First-principles data

We ran r2SCAN on the W_{Ru} defect in ruthenium metal in P6_3/mmc, no. 194 and found that its point-defect relaxation volume from a 216-site supercell calculation is 2.4 Å³, its d_min(defect–Ru) is 2.66 Å and its Bader charge on the W point-defect atom is 0.91 e.
We ran transition-state theory on rev-vdW-DF2//r2SCAN+rVV10 on Mo(C6H6)2 adsorbed on a full inhibitor layer of (dimethylamino)trimethylsilane (bound by SiMe3(NMe2) → SiC5H14N* + ½ H2; 2.0 per nm²), less one molecule per cell, on clean W(110) (supercell area 1.48 nm², p_gas = 10 Pa) (remark: not checked against measurements; a structure isn't fully relaxed; with estimated vibrations) and found that its log10 of the equilibrium fractional coverage by the intact molecule at 250 °C, ignoring reactions is 0.0.
We ran r2SCAN on a Zn atom (neighbours O at 1.90, 1.97 and 1.98 Å; nearest metal Ga at 2.79 Å; 1.99 Å from the defect) at an O vacancy (charge +1; the missing O was bonded to 1 Ga and 3 Zn; nearest metals Ga at 1.6 Å, Zn at 2.0 Å, Zn at 2.0 Å, Zn at 2.6 Å and Zn at 3.5 Å) in amorphous multicomponent oxide with In, Ga and Zn cations in a mole ratio of 1:3:6 (remark: a learned potential made the glass; this form is never the stable one in HSE06) and found that its spin-up minus spin-down s-electron count in the atomic PAW sphere is 0.018 electrons, its p-projected spin density integrated over the atomic PAW sphere is 0.031 electrons and its d-orbital spin population in the atom's PAW sphere is 0.025 electrons.
When the gas-phase reaction HN(CH3)2 + cyclo[NHSiH2NHSiH2] → CH3N(CH3)SiH2NHSiH2NH2 (second reactant: a molecular model of a silazane ring of two Si; surface modeled: silicon nitride) is calculated with ωB97M-V//ωB97X-D3(BJ) (remark: not checked against measurements; a structure keeps a stray imaginary mode), the activation enthalpy at 298 K relative to the separated reactants on the singlet surface is 33.2 kJ/mol.
We ran ωB97X-D3(BJ) on gaseous CClBrI2⁻ (doublet, anion of: bromochlorodiiodomethane) and found that its Hirshfeld partial charge on carbon is -0.14 e, its Hirshfeld partial charge on chlorine is -0.10 e, its Hirshfeld partial charge on bromine is -0.12 e, its min. signed Hirshfeld charge on one I atom is -0.52 e, its most positive Hirshfeld charge on a single I atom is -0.12 e and its net Hirshfeld spin population at the C site is 0.37.
We ran r2SCAN+rVV10 on (Gd, Ta) co-doped anatase TiO2 (1 Gd_Ti + 1 Ta_Ti in 8 f.u.) (most stable arrangement identified, P1 cell fully relaxed at 0 GPa, ideal anatase axis convention with a ≤ b) (remark: not checked against measurements) and found that its unit cell parameter a is 3.780 Å, its lattice constant b is 3.841 Å, its c is 10.180 Å, its formula unit volume Vfu is 36.95 Å³ and its maximum deviation of the cell angles from 90° is 0.6 degrees.
When the aqueous conversion of [VOCl2(OH)(H2O)]⁻ (distorted trigonal bipyramidal, doublet) to [VOCl2(OH)]⁻ (tetrahedral, doublet) (liquid water as the balancing species) is calculated with LC-ωPBE-D3(BJ)/SMD//B3LYP-D4 with no outer waters (remark: not checked against measurements), the standard ΔG at 25 °C is 14.4 kJ/mol.
We ran LAK on CaF2-type platinum dialuminide (r2SCAN-relaxed structure) and found that its Sharvin conductance per unit area through the (001) plane is 0.927 ×10¹⁵ S/m², its Sharvin conductance per unit area through the (110) plane is 0.898 ×10¹⁵ S/m² and its Sharvin conductance per unit area through the (111) plane is 0.926 ×10¹⁵ S/m².
We ran rev-vdW-DF2 with spin-orbit coupling on a 5-layer stack of BN in Ab Bc Ab Ca Ac stacking (stacking notation starts at the bottom, capitals mark anions) (remark: not checked against measurements) and found that its E_VBM − E_vac (top-side vacuum, k at 0.95 of Γ→K) is -6.040 eV, its layer 1 character of the valence-band maximum (bottom layer = 1) is 0.00 %, its layer 2 character of the valence-band maximum (bottom layer = 1) is 0.00 %, its layer 3 character of the valence-band maximum (bottom layer = 1) is 1 %, its layer 4 character of the valence-band maximum (bottom layer = 1) is 37 % and its layer 5 character of the valence-band maximum (bottom layer = 1) is 63 %.
When the W_{i} defect in c-silicon (charge-state-specific ground-state geometry) is calculated with r2SCAN, the elastic dipole P at charge 0, with Pij = P δij (positive for expansion of the host) is 1.4 eV.
When randomly distributed Sc vacancies in scandium monosilicide in Cmcm, no. 63 (6.2 defects per 100 lattice sites, i.e. 12% of the Sc sublattice) is calculated with LDA on PBEsol geometries, the DOS at EF is 0.54 states/(eV atom).
We ran rev-vdW-DF2 on Al/Co-terminated CoAl(110) with adsorbed CCCC (remark: this method missed its lab check) and found that its ΔE_form (ref. CH4(g) and H2(g)) is 6.49 eV.
When one H2O molecule in AlN (amorphous) (at rest in the lowest-energy site of one cell, centered 1.77 Å from the nearest atom of the pristine glass, shortest contact H–N 1.47 Å) is calculated with r2SCAN+rVV10 (remark: a learned potential made the glass; bonds of the glass change; for the intact gas, which may also react with the glass), the highest harmonic frequency from the guest-only partial Hessian is 2860 1/cm, the guest harm. vib. freq. (2nd highest, glass fixed) is 2010 1/cm, the 3rd highest harmonic vibrational wavenumber of the guest in the rigid glass is 1640 1/cm, the ω_harm of the guest (4th highest mode, fixed host) is 1260 1/cm, the ω_harm of the guest (5th highest mode, fixed host) is 1020 1/cm and the ω_harm of the guest (6th highest mode, fixed host) is 910 1/cm.
When the reaction SiIOC(CH3)(CHC(CH3)(O))* → SiOC(CH3)(CHC(CH3)(O))* + I* on Ru/Si-terminated CsCl-type RuSi(110) is calculated with RPBE//rev-vdW-DF2 (remark: not checked against measurements), the ΔEr (each adsorbed species calculated separately) is -0.32 eV.
When the Ni_{i} defect in nickel monosilicide in Pnma, no. 62 is calculated with RPBE (remark: the same calculation in r2SCAN missed its lab check on diffusion in compounds), the migration barrier along the a axis is 1.87 eV, the activation energy for diffusion along a (formation + migration), stoichiometric crystal at 300 °C is 3.09 eV, the migration energy along the b axis is 1.82 eV, the total diffusion barrier along the b axis including defect formation, at stoichiometry and 300 °C is 3.04 eV, the migration barrier along c is 1.82 eV and the Ea of diffusion along [001], formation energy included, stoichiometric material at 300 °C is 3.04 eV.
When the gas-phase dissociative ionization e⁻ + OsMe4 → OsMe3 + CH3⁺ + 2 e⁻ is calculated with PBE0-D3(BJ)//ωB97X-D3(BJ) (remark: not checked against measurements), the thermochemical threshold at 0 K is 12.94 eV.
When the substitution step from [MoO(OH)3(H2O)] + NH2OH to [MoO(NH2OH)(OH)3] + H2O in water (ligand, in any protonation state: hydroxylamine) is calculated with ωB97M-V/SMD//B3LYP-D4 with no outer waters (remark: not checked against measurements, and ωB97M-V/SMD's mean absolute error on binding constants is 8.1 log units), the log10(Keq) at T = 25 °C is 5.8 and the ΔrG⦵(25 °C) is -33.3 kJ/mol.
When an O atom (bonded to 2 In and 2 Zn; 3.00 Å from the defect) at an O vacancy holding two H (charge +2; as one H on metal and a hydroxyl; the missing O was bonded to 1 In, 1 Ga and 2 Zn; nearest metals In at 2.0 Å, Zn at 2.2 Å, Zn at 2.4 Å, Ga at 2.6 Å and Zn at 3.5 Å) in amorphous In-Ga-Zn oxide (In:Ga:Zn = 1:1:2) is calculated with r2SCAN (remark: such values missed their lab check; a learned potential made the glass; includes a lasting rearrangement of the glass), the nuclear quadrupole coupling constant C_Q of ¹⁷O is 1.12 MHz and the electric-field-gradient (EFG) asymmetry η is 0.73.
When Ag migration by the vacancy mechanism in α-Ti in P63/mmc (path: the lowest for long-range travel within one plane, on Ti's site, paired with a vacancy of Ti) is calculated with RPBE (remark: a rival form or path lies close; the same calculation in PBEsol missed its lab check), the minimum eigenvalue of ΔPij = Pij(saddle) − ⟨Pij(ground state)⟩, averaged over orientations, P being the elastic dipole tensor (positive for expansion) is -3.8 eV, the second-largest eigenvalue of the migration dipole tensor P_sad − ⟨Pgs⟩, ground state averaged over its orientations, positive sign for dilation is -0.3 eV and the largest principal value of the saddle-point elastic dipole tensor relative to the orientationally averaged ground-state dipole tensor (positive for lattice expansion) is 6.8 eV.
When the reaction [C4H10N]* + Hf(NMe2)4 → NMe2* + [C4H10N]Hf(NMe2)3 (Hf(NMe2)4 = tetrakis(dimethylamido)hafnium) at a full inhibitor layer of butylamine (bound by BuNH2 + OH* → C4H10N* + H2O; 4.2 per nm²), less one molecule per cell, on amorphous HfO2 with 6.7 OH/nm² (simulation cell cross-section 1.19 nm²) is calculated with HSE06-D3(BJ)//r2SCAN+rVV10 (remark: not checked against measurements; one patch of a glass that a learned potential made), the net reaction energy with reactants and products at infinite separation is 0.42 eV.
We ran HSE06 on O on N's site next to a vacancy of N in beta-Si3N4 in P63/m (charge +1, spin 1/2, on the N site with 3 Si at a mean 1.73 Å and the N site with 3 Si at a mean 1.74 Å, about Cs symmetry, nucleus: Si with 3 N at 1.72 to 1.75 Å, 2.71 Å from the atom with the most spin) (remark: this charge is never the stable one; the isotropic part lacks core polarization) and found that its weakest principal silicon-29 hyperfine coupling is -223 MHz, its intermediate-magnitude principal value of the ²⁹Si hyperfine tensor is -223 MHz and its largest-magnitude principal value of the ²⁹Si hyperfine tensor is -280 MHz.
We ran r2SCAN + transition-state theory on an O vacancy in amorphous InGaZnO4 (cooled at 3 K/ps) (168-atom sample no. 5) (remark: a learned potential made the glass; not checked against measurements) and found that its lg(D / cm² s⁻¹) at 100 °C, Fermi level at EC, with trapping at charge 0 is -22.8, its lg(D / cm² s⁻¹) at 200 °C, Fermi level at EC, with trapping at charge 0 is -18.1, its lg(D / cm² s⁻¹) at 300 °C, Fermi level at EC, with trapping at charge 0 is -15.1 and its lg(D / cm² s⁻¹) at 400 °C, Fermi level at EC, with trapping at charge 0 is -13.0.
When a surface Ir atom (bonded to 9 Ir, and to C of the adsorbate; 0.1 Å above the adsorbate-free surface's top heavy atom) beside intact adsorbed CF3 on clean Ir(111) (coverage = 0.98/nm2) is calculated with r2SCAN on r2SCAN+rVV10 geometries, the Bader effective charge of iridium in the ground state is 0.07 e and the Bader charge of Ir with the core hole (hole charge included) is -0.10 e.
When MoH2Cp adsorbed on Si-terminated Mo3Si(110) is calculated with RPBE//rev-vdW-DF2 (remark: the same calculation in rev-vdW-DF2 missed its lab check), the formation energy, ΔE_form, using solid Mo, CH4 gas and H2 gas as references is 5.49 eV.
When rutile TiO2 with 4 Al for Ti and 2 O vacancies in 16 formula units (lowest arrangement found, stress-free, space group C2/m) is calculated with DD-PBE0 on r2SCAN+rVV10 geometries (remark: not checked against measurements), the calculated E_gap is 4.0 eV.
We ran r2SCAN+rVV10 with HSE06 band edges + a hydrogenic model with r2SCAN's band mass on the Mg_{i} defect in zinc-blende indium(III) arsenide (growth conditions chosen to minimise the dopant's formation energy, Mg chemical potential -0.82 eV referenced to the element) (remark: a lower state may be missing; not checked against measurements) and found that its E_f(q = +1, EF = E_VBM) is 0.30 eV and its E_f(q = 0, EF = E_VBM) is 0.73 eV.
We ran HISS on a Ga dangling bond (backed by two As and one O) with added Cl near the interface of Al2O3 on Ga-terminated GaAs(001) (bottom cation-terminated (001) GaAs/Al2O3 interface #2, site 0.5 Å into GaAs) (remark: one site in one model; the site was built around H, so may be tight; a lower structure may be missing; not checked against measurements) and found that its binding energy with respect to atomic Cl (positive = exothermic binding), q = 0 → 0 is 3.77 eV, its energy released on binding a free Cl atom when EF lies at the top of the GaAs valence band is 2.73 eV, its energy cost of removing the bound Cl as a free atom with EF at mid-gap of GaAs is 3.54 eV and its Cl binding energy relative to the gas-phase atom (positive when bound, electron chemical potential at the GaAs CBM) is 3.50 eV.
We ran r2SCAN on r2SCAN+rVV10 geometries on a Si atom (in F2Si; bonded to 2 F, and to O and Si of the surface) of reacted SiF2 (turned into F2HOSi (with OH from the slab, on Si)) on (101)-oriented α-cristobalite SiO2 with a single-silanol surface concentration of 4.9 × 10¹⁴ cm⁻² (coverage = 0.61/nm2) (remark: other products may be lower) and found that its Bader effective charge of silicon in the ground state is 2.29 e, its Bader charge of Si with the core hole (hole charge included) is 2.20 e and its adsorbate Bader electron gain in the core-hole state (overstates charge transfer) is 0.83.
When gaseous Hf(NMe2)2⁺ (doublet, cation of: bis(dimethylamido)hafnium) is calculated with ωB97X-D3(BJ), the zero point energy (ZPE) is 4.469 eV.
We ran r2SCAN+rVV10//rev-vdW-DF2 on the surface reaction SiCH2CHCH2* → CH2CHCH2* + Si* on the Si-terminated CoSi2(111) surface (remark: the same calculation in rev-vdW-DF2 missed its lab check) and found that its barrier height from the adsorbed reactant to the transition state is 0.76 eV.
We ran TASK on r2SCAN geometries on Si3Ge (P-4m2) with As on 2.08% of the Si sites (7.5×10²⁰ cm⁻³) (ordered alloy, periodic array of neutral dopants, site beside 2 Si and 2 Ge, at the undoped r2SCAN lattice, site symmetry mm2, no spin-orbit coupling) (remark: the same calculation in HSE06 missed its lab check; another form is close in energy, and other methods may prefer it; the sampled k-points may miss some valleys) and found that its optical effective mass m*_opt of the dopant-free host with as many extra electrons and a uniform neutralizing background is 0.432 m₀ and its unscreened plasma energy ħω_p of the undoped host at the same electron density in jellium is 1.55 eV.
When AlN in the flat-layer P6_3/mmc-type hexagonal structure (planarity imposed), with Zn on 6.25% and W on 2.08% of cation sites (unstressed, disorder represented by a single Al44Zn3WN48 quasirandom cell) is calculated with r2SCAN+rVV10, the volume per cation is 19.75 Å³ and the c/a ratio is 1.269.